DFT results

## C vacancy close to the SiO2/4H-SiC interface, SiO2 covering both polar faces of the 4H-SiC, 6.4 Å beneath the SiO2-covered (0001) Si face of 4H-SiC, interface 1, site coordinated to 4 Si
HISS results
remark: one site in one model; shallow levels aren't counted
stable charge with the Fermi level at the VBM of 4H-SiC: 2 e
stable charge with the Fermi level at the CBM of 4H-SiC: -2 e